1. amorphous InGaZnO4 of low density (4.75 g/cm³), Ga atom (with a share of the trapped electrons; neighbours O at 1.84, 1.87 and 1.90 Å; nearest metal In at 2.61 Å; 1.88 Å from the defect) at an O vacancy (charge 0; the missing O was bonded to 2 In and 1 Ga; nearest metals In at 1.5 Å, Ga at 1.9 Å, Zn at 3.0 Å, In at 3.1 Å and Ga at 3.4 Å): r²SCAN (remark: a learned potential made the glass; includes a lasting rearrangement of the glass) additional s electron count in the atom's sphere compared with its defect-free value 0.08